Simulation summary

formula & symmetry & case & theory & remark & electron affinity (EA) [eV] & experimental value \\
\hline
CdI2-type HfSe2 & - & free-standing 2D crystal, 2 layers & PBE+D3(BJ) & - & 5.02 & - \\
GaN & - & (110)-oriented film, about 8 Å thick, with In for the outermost Ga & GGA-PBE & - & 4.66 & - \\
(110)-oriented ordered InP0.5As0.5 surface & I-42d & 4.3 Å film & GGA-PBE & - & 3.57 & - \\
4H-SiC & P63mc & (10-10) surface, 8.0 Å film, hydrogen-capped & GGA-PBEsol & - & 2.38 & - \\
ordered SnS0.5Se1.5 & Pm & free-standing 2D crystal, 3 layers & rev-vdW-DF2 & doubtful & 5.63 & - \\
(0001)-oriented phenacite-type Ge3N4 surface & - & 6.2 Å film & GGA-PBE & - & 5.06 & - \\
GaAl5P2As4 & Cm & (010) surface, 18.0 Å film & RPBE & - & 4.06 & - \\
beta-PbO & Pbcm & free-standing 2D crystal, 2 layers & r²SCAN+rVV10 & - & 2.23 & - \\
SO6I2 & C2/c & free-standing 2D crystal, 2 layers & PBE+D3(BJ) & - & 5.30 & - \\
(11-20)-oriented Ga3AsSb2 surface & P3m1 & 8.5 Å film & GGA-PBEsol & - & 4.02 & - \\
(100)-oriented ErCsSe4 surface & P4/nbm & 6.1 Å film & GGA-PBEsol & not the ground state & 4.53 & - \\
(100)-oriented ordered Zr0.5Ti0.5O2 surface & Pmn2_1 & 3.9 Å film & HSE06+D3(BJ) & - & 2.73 & - \\
ilmenite-type MgSnO3 & R-3 & (11-20) surface, 5.2 Å film & DFT-LDA & - & 5.08 & - \\
monoclinic ZrO2 & P21/c & (001) surface, 7.8 Å film & GGA-PBEsol & - & 3.29 & ZrO2 (phase not stated): electron affinity = 2.5 eV \\
Ga3Te2Se & C2/m & free-standing 2D crystal, 2 layers & MS2 & - & 3.69 & - \\
(11-20)-oriented ordered CsCl0.5I0.5 surface & R-3m & 10.0 Å film & PBE0@PBE & - & 0.80 & - \\